formula	space group	case	theory	remark	effective mass of electrons [m_e]	experiment
Sr2HfTiO6	P4/mmm	-3% uniaxial strain along [100]	GGA-PBE	-	0.59	-
Ba3SeTe2	P-6m2, No. 187	-	rev-vdW-DF2	-	0.49	-
AuSe2NbO7	Cmcm, No. 63	-	LDA+U	doubtful	0.65	-
ordered In0.5Ga0.5P0.625As0.375	Cm, No. 8	-	GGA-PBE	doubtful: the gap is so narrow that the bands may be inverted	0.03	-
ordered Sr0.5Ca1.5ZnN2	Amm2, No. 38	(001) in-plane biaxial strain of +0.75%	GGA-PBEsol	-	1.30	-
In6TeS5	-	2D form, uniaxially strained by +1.5% along a shortest lattice vector, transverse dimensions unchanged	GGA-PBEsol	-	0.22	-
CdZnS2	P3m1	+2% uniaxial strain along [0001]	GGA-PBEsol	-	0.14	-
GeSi2O6	C222	+1% uniaxial strain along [010]	GGA-PBE	-	0.54	-
Ca2BiNbO6	I4/m, No. 87	in the unit cell of Sr2BiNbO6	TPSS	-	0.64	-
Pb2HfSnO6	Pmm2, No. 25	-	GGA-PBEsol	-	0.34	-
PbZnO2	P4/nmm, No. 129	-	LDA	-	0.26	-
GeBi2Sb2I2	R-3m, No. 166	-	rev-vdW-DF2	doubtful: differences from other cells or methods may come from unequal k-meshes, smearings or other settings	0.10	-
ordered GaP0.5As0.5	P3m1, No. 156	(0001) in-plane biaxial strain of +1.5%	r²SCAN	-	0.16	-
NaBiO2	P4mm, No. 99	-	PBE+D3(BJ)	-	0.31	-
ordered Ga0.6Al0.4N	I-4m2, No. 119	-	LAK	-	0.24	-
ordered Sc0.5In0.5N	R-3m, No. 166	-	WC	-	0.70	-
ScTlS2	P6_3/mmc, No. 194	strained +5.4% in shear between [0001] and [1-100]	GGA-PBEsol	-	0.88	-
PbGe4Se3Te2	R3m, No. 160	+2.4% biaxial strain parallel to (0001), zero out-of-plane strain	r²SCAN	-	0.25	-
Rb3Cl2Br	P-3m1, No. 164	-	optB88-vdW	-	0.34	-
SnSiO4	Cc	-	GGA-PBE	-	0.75	-
rhodochrosite (MnCO3)	R-3c, No. 167	(10-10) in-plane biaxial strain of -1.5%	r²SCAN	-	1.31	-
ZrPtS2Se2	P2/m, No. 10	-	LDA	doubtful: the gap is so narrow that the bands may be inverted	0.47	-
SnSi2O6	C2, No. 5	-2.25% biaxial strain parallel to (001), zero out-of-plane strain	GGA-PBEsol	-	0.54	-
Ba2ZrSnO6	C2/m	on the lattice of Pb2ZrSnO6	GGA-PBEsol	-	0.40	-
Sr2ScTaO6	C2/c, No. 15	-	GGA-PBE	-	0.68	-
In8TeSSe6	R3m	-1% biaxial strain in the (0001) plane	PBEsol+D3(BJ)	-	0.08	-
MgZn5O6	P3m1	-	vdW-DF	doubtful: the differences between the cells may be largely numerical noise or rounding	0.22	-
zinc blende SiC	-	(111) in-plane biaxial strain of +1.5%	GFN1-xTB (tight binding)	-	0.43	unstrained SiC (zincblende, F-43m): electron mass 0.31 m_e
Sn2WSiO8	R3m	at 2 GPa	WC	-	0.57	-
CdZn5S6	P3m1, No. 156	-	GLLB-SC	-	0.20	-
Na2CuClBr2	P3m1	-	GGA-PBE	-	0.31	-
Sc5Al3N8	R-3m	-	r²SCAN	-	0.36	-